PBEsol run on Mg₃SSe₂ (P3m1, trigonal) finished: V/N = 25 Å³ per atom
HSE06 run on Ru5Pt4 (I4/mmm), +2% uniaxial strain along [110] finished: V/N = 14 Å³ per atom
HSEsol run on Zr₃Ir₂PdAl₃ (P6̄2m, hexagonal) finished: density of electronic states g(E) within roughly 0.2 eV on either side of the Fermi level = 0.316 states/eV per atom
vdW-DF2 run on Hf6NiAs2 (P-62m) finished: density of electronic states g(E) within roughly 0.2 eV on either side of the Fermi level = 0.647 states/eV per atom